Simulation summary

| Compound | Space group | Case | Functional | Remark | Result |
|---|---|---|---|---|---|
| TaN (101̄0) [P6̄2m]/cubic CdTe (110) interface | - | - | r2SCAN+rVV10 | this method failed a lab check: work of separation | separation work 1.55 J m⁻² |
| 2H-MoS2 | P63/mmc | Re on Mo's site next to interstitial H | HSE06 hybrid DFT | the donor level of Re_Mo is probably too deep | binding energy (Fermi level at the conduction band minimum, positive means attraction) 0.59 eV |
| ScNi8 | I4/mmm | - | r2SCAN + SOC | - | MCA constant 0.18 MJ/m³; magneto-crystalline anisotropy energy E_MCA 0.014 meV per magnetic atom; anisotropy field 0.89 T; dimensionless magnetic hardness (κ) 0.95; theoretical maximum energy product 49 kJ/m³ |
| Li₂ScTiS₄ | P2/m | - | r2SCAN meta-GGA | - | average atomic basin volume of lithium from Bader analysis 3.6 Å3; average atomic basin volume of scandium from Bader analysis 9.8 Å3; average atomic basin volume of titanium from Bader analysis 9.8 Å3; average atomic basin volume of sulfur from Bader analysis 27.6 Å3 |
| ScAlO3 perovskite | - | Eu on Sc's site, in the growth that favours it most | r2SCAN with HSE06 band edges | - | E_form at the VBM (q = +1) 0.07 eV; E_form at the VBM (q = 0) 0.89 eV |
| Cu₂Au | I4/mmm | - | r2SCAN meta-GGA | - | absolute value of eQV_zz/h at the gold nucleus 101 MHz; highest Au NQR frequency 50.4 MHz |
| Nb5Cr4Ru | P4/mmm | - | r2SCAN + SOC | - | MCA constant -0.098 MJ/m³; magneto-crystalline anisotropy energy E_MCA -0.023 meV per magnetic atom |
| MgIr₃B | R3̄m | - | r2SCAN meta-GGA | - | principal EFG component V_zz at the Ir site -21.9 ×10²¹ V/m²; EFG asymmetry parameter η at the Ir site 0.71 |
| La₂MgIrO₆ | R3̄ | - | r2SCAN meta-GGA | - | magnitude of the spin contribution to the iridium magnetic moment in the presence of SOC 0.06 μB; total spin moment M_spin with spin–orbit coupling (SOC) 0.13 μB per formula unit |
| Fe₂CoIr₃ | Cmmm | - | r2SCAN meta-GGA | - | average atomic basin volume of iron from Bader analysis 9.1 Å3; average atomic basin volume of cobalt from Bader analysis 9.4 Å3; average atomic basin volume of iridium from Bader analysis 17.3 Å3 |
| La₄YN₅ | I4 | - | HSE06 + SOC | - | undoped electrical conductivity over relaxation time along the a axis at 600 K 0.00093 ×10¹⁸ per Ω m s; undoped electrical conductivity over relaxation time along the a axis at 900 K 0.037 ×10¹⁸ per Ω m s; relaxation-time-normalized electrical conductivity of the undoped crystal parallel to the c axis at 600 K 0.00034 ×10¹⁸ per Ω m s; relaxation-time-normalized electrical conductivity of the undoped crystal parallel to the c axis at 900 K 0.015 ×10¹⁸ per Ω m s |
| CaNb₂O₄ | Pbcm | O vacancy (VO), Wyck. 4d, x/a = 0.49, y/b = 0.64, z/c = 0.25 | r2SCAN with HSE06 band edges | - | E_c − ε(-/0) 0.55 eV; E_c − ε(2-/-) 0.00 eV |